compound & space group & theory & atomic volume [A^3/atom] \\
\hline
ScMg5Au4 & R-3m & DFT (r2SCAN) & 18.5 \\